Simulation summary

According to RPBE//r²SCAN+rVV10, the reaction OH(surface) + HF(g) → F(surface) + H2O(g) on F-substituted hydroxylated β-Ga₂O₃(010) (5.8 OH/nm² replaced, out of 5.8 terminal and 5.8 bridging OH/nm²) (1.37 nm² cell) (remark: not checked against measurements) has an integral reaction energy at this coverage, averaged from zero coverage of -0.37 eV and a mean ΔE_rxn from 2.9 nm⁻² up to this coverage of -0.26 eV.
At the RPBE//r²SCAN+rVV10 level, the reaction F(g) → F(surface) on Ru(0001) precovered with 1/4 ML O in hcp hollow sites (2×2) after adsorption of 4.0 F atoms per nm² (1.01 nm² cell) (remark: r2SCAN+rVV10 missed its lab check) shows an integral reaction energy at this coverage, averaged from zero coverage of -3.63 eV.
According to r²SCAN+rVV10, the reaction OH(surface) + HF(g) → F(surface) + H2O(g) on alpha-Al₂O₃ (0001) bearing 15.3 bridging OH per nm², with 0.7 OH per nm² replaced by F (1.37 nm² cell) (remark: not checked against measurements) has an integral reaction energy at this coverage, averaged from zero coverage of -0.73 eV.
At the rev-vdW-DF2//r²SCAN+rVV10 level, the reaction HCl(g) → HCl(surface, split or whole) on β-Si₃N₄ (101̄0) facet taken from the bare state to a loading of 2.3 adsorbed HCl per nm² (1.32 nm² cell) (remark: not checked against measurements; a rebuilt layer, which a real surface needn't reach) shows an integral reaction energy at this coverage, averaged from zero coverage of -4.12 eV and a mean ΔE_rxn from 1.5 nm⁻² up to this coverage of -4.21 eV.